First-principles data

PbCa2Cl6 (P-31m), ordered P-31m structure with 33% unlike-atom pairs by HSE06+D3 → energy relative to the P-31m ordering with 67% unlike pairs 5.990 meV per atom